We ran DFT (r2SCAN) on Ca3Ag2Sn3 (Cmcm) and found that its main component Vzz of the EFG tensor at Ag is 6.06 ×10²¹ V/m² and its asymmetry parameter η of the Ag EFG tensor is 0.57.